Calculated properties

Tm8C3S6 (P-31m) / DFT-r2SCAN / density: 7.91 g/cm³ / formation energy with respect to competing phases: 20 meV atom⁻¹
ScHf2Ti6N11 (P-1) / DFT-r2SCAN / density: 6.35 g/cm³ / formation energy with respect to competing phases: 61 meV atom⁻¹ / cohesive energy per atom: 6.67 eV atom⁻¹ / electronic density of states at the Fermi level N(E_F): 0.23 per eV per atom
CsGaH3 (P-3m1) / DFT-r2SCAN / density: 3.15 g/cm³ / cohesive energy per atom: 2.37 eV atom⁻¹
TiNb3Se6 (P6322) / r2SCAN+rVV10 / density: 6.51 g/cm³ / formation energy with respect to competing phases: -20 meV atom⁻¹ / cohesive energy per atom: 5.32 eV atom⁻¹ / electronic density of states at the Fermi level N(E_F): 0.06 per eV per atom